Within r2SCAN+rVV10, the reaction Si-CH3 + CH3OH → Si-OCH3 + CH4 of one molecule with one Si-CH3 bond in Si22C22O33H66 model of organosilicate glass (SiCOH) with a methyl-to-silicon ratio of 1 (initial state with the molecule beside one typical 1.84 Å bond, which joins the target Si (neighbors: 3 O, 1 C) to the leaving C (neighbors: 3 H, 1 Si, angles to this bond 110°, 111° and 113°)) (remark: the glass is a bond-switching model) is found to have a Si–C distance for the scissile bond (attacked to departing atom) of 1.84 Å, a separation between the Si under attack and the incoming molecule's O of 5.29 Å, an internuclear distance r from the transferred H to the O of the attacking molecule of 0.97 Å and an internuclear distance r from the migrating H to the leaving-group C of 4.93 Å.